First-principles data

Formula & Space group & expt. & Method & Result \\
\hline
Ra$_2$MnO$_4$ & #44 & - & r2SCAN+rVV10 & highest magnetic moment on any atom 2.40 μ_B; magnetic polarization J 0.00 T; energy of the lowest non-ferromagnetic order relative to the ferromagnetic state -12 meV per magnetic atom \\
Cu4O5 & C2/m & - & r²SCAN & highest magnetic moment on any atom 0.55 μ_B; magnetic polarization J 0.00 T; magnitude of the spin polarization at the Fermi level 0.0 % \\
CuNi$_2$TeO$_6$ & #12 & - & r²SCAN & highest magnetic moment on any atom 1.58 μ_B; magnetic polarization J 0.00 T \\
Li$_3$Ni$_2$TaO$_6$ & #70 & - & r2SCAN+U & highest magnetic moment on any atom 1.67 μ_B; magnetic polarization J 0.00 T; energy of the lowest non-ferromagnetic order relative to the ferromagnetic state -44 meV per magnetic atom \\
EuHfO$_3$ & #140 & - & r²SCAN & highest magnetic moment on any atom 6.77 μ_B; magnetic polarization J 1.20 T; energy of the lowest non-ferromagnetic order relative to the ferromagnetic state 2 meV per magnetic atom \\
BaFe(CO$_3$)$_2$ & #12 & - & r2SCAN+U & highest magnetic moment on any atom 3.49 μ_B; magnetic polarization J 0.00 T; energy of the lowest non-ferromagnetic order relative to the ferromagnetic state -11 meV per magnetic atom \\
Lu2Co3Rh3B4 & P2/m & - & r²SCAN & highest magnetic moment on any atom 0.62 μ_B; magnetic polarization J 0.00 T; magnitude of the spin polarization at the Fermi level 0.0 % \\
FeOF & #31 & FeOF (tetragonal, P42/mnm): ordered moment = 4.8 μB (for Fe, neutron diffraction) & r2SCAN+U+rVV10 & highest magnetic moment on any atom 3.86 μ_B; magnetic polarization J 0.00 T; energy of the lowest non-ferromagnetic order relative to the ferromagnetic state -232 meV per magnetic atom \\
CuCo$_2$O$_3$ & #166 & - & r2SCAN+U & highest magnetic moment on any atom 2.40 μ_B; magnetic polarization J 0.91 T; magnitude of the spin polarization at the Fermi level 100 %; energy of the lowest non-ferromagnetic order relative to the ferromagnetic state 9 meV per magnetic atom \\
GdHfIr$_2$ & #225 & - & r²SCAN & highest magnetic moment on any atom 7.04 μ_B; magnetic polarization J 1.07 T; magnitude of the spin polarization at the Fermi level 22 %; energy of the lowest non-ferromagnetic order relative to the ferromagnetic state 9 meV per magnetic atom \\
UMnAl & #74 & - & r²SCAN & highest magnetic moment on any atom 2.94 μ_B \\
VClF$_3$ & #41 & - & r2SCAN+rVV10 & highest magnetic moment on any atom 0.78 μ_B; magnetic polarization J 0.00 T; energy of the lowest non-ferromagnetic order relative to the ferromagnetic state -10 meV per magnetic atom \\